compound, space group, method, remark, result
Ga3PtZr4, Imm2, the RPA on formation and cohesion (on r²SCAN's orbitals), from hcp Zr, RPA formation energy -0.76 eV atom⁻¹
K14AgBiO4(PO4)4, P1, HSE06, -, calculated direct band gap 3.16 eV; calculated SOC-corrected band gap 3.16 eV
Fe2MoO6, C2/c, r²SCAN+U, -, net spin moment 0.00 μ_B/atom
Cs3Na2Al3TiF18, R3m, r2SCAN, -, net spin moment 0.00 μ_B/atom
Mg2Ta7V2Be32C26, R3m, r2SCAN, -, calculated density 5.96 g/cm^3; energy relative to the most stable decomposition products 41 meV/atom; cohesive energy 5.96 eV atom⁻¹; electronic density of states at the Fermi level N(EF) 0.07 per eV per atom
Al2CoMn, Cmcm, r2SCAN, -, atomic volume 13.2 Å^3/atom
Al4Fe16Ge3O32, P1, HSE06, -, calculated VBM–CBM gap 1.27 eV
Cs15O16P4Se4V, I-4, r2SCAN, -, net spin moment 0.00 μ_B/atom